low-density a-InGaZnO₄ (ρ = 5.24 g/cm³), In atom (bonded to 5 O; 3.59 Å from the defect) at interstitial H (charge -1; as a hydroxyl; nearest metals Zn at 2.3 Å, Zn at 2.6 Å, In at 2.9 Å, In at 3.0 Å and In at 3.3 Å); r²SCAN (remark: such values missed their lab check, which had only other elements; a learned potential made the glass; metals trap two of the electrons, and in HSE06 such forms are almost never as stable as charge +1); quadrupole coupling constant C_Q of ¹¹⁵In -273 MHz; EFG asymmetry parameter η 0.68